crystal  space group  system  functional  remark  result
CaMg6VO8  P4/mmm  neutral O vacancy (next to 1 Ca and 5 Mg), 32-atom cell, from the pure elements  DFT-r2SCAN  -  defect formation energy 7.19 eV
Hf6GeAs2  P-62m  -  PET-OMat-S (machine-learned potential)  -  bulk modulus 134 GPa
Y3Ni6Al2  Im-3m  -  r2SCAN+SOC  -  density of states within about 0.4 eV of the Fermi level 0.610 states/eV per atom
W3Si5C8  Pm  point defect V_{C}^× (site 8 of 8), 64-atom cell, from the pure elements  DFT-HSE06  doubtful: it includes the strain energy of another functional's geometry  defect formation energy 0.96 eV
TiAl3-type Pd3In  I4/mmm  point defect Co_{Pd} (site 1 of 2), 1 in 24  r2SCAN+rVV10  doubtful: the cell isn't fully relaxed  substitution energy 0.75 eV
Ir4BiAs3S4  R3  -  DFT-r2SCAN  -  bulk modulus 166 GPa
Sc6AsSe5  C2/m  -  mBEEF  -  density of states within about 0.4 eV of the Fermi level 0.525 states/eV per atom
Ag2Al  P4/nmm  -  WC  doubtful  density of states within about 0.2 eV of the Fermi level 0.302 states/eV per atom
Ra2SrPo3  P-3m1  (10-10)-oriented surface, 17.4 Å film  DFT-r2SCAN  -  ionization potential 4.32 eV
Zn4SSePo2  I-42m  -  PET-MAD-S 1.6 (machine-learned potential)  -  bulk modulus 52 GPa
PtAu  P63/mmc  point defect V_{Pt}^×, 48-atom cell, Pt-rich  DFT-PBEsol  -  defect formation energy 1.29 eV
As2SSe2  R-3m  -  HSE06+D3  -  volume 21.9 Å³ per atom